{"formula": "the first transition state in the aqueous cleavage of the Si-N bond of Si(OH)3-NH2 (a cluster model of silicon nitride) by OH⁻", "case": "2 further explicit waters, etchant at 1 mol/L, associative path; at this point: Si-O forms", "xc": "ωB97M-V/SMD//B3LYP-D4", "Si-N Wiberg bond order (bond to the leaving group)": 0.80, "net atomic charge of the silicon centre from intrinsic atomic orbitals [e]": 1.84, "IAO charge on the leaving N [e]": -1.06, "Si-O WBO (bond being formed)": 0.21}